At the r2SCAN with HSE06 band edges level, a missing N atom (V_{N}) in orthorhombic ordered Ga₀.₂₅Al₀.₇₅N (space group Pmn2₁) (crystallographic site 4b, atomic coordinates (0.24, 0.66, 0.38)) shows a (0/-) charge transition level above the VBM of 4.46 eV and a (0/-) charge transition level below the CBM of 0.51 eV.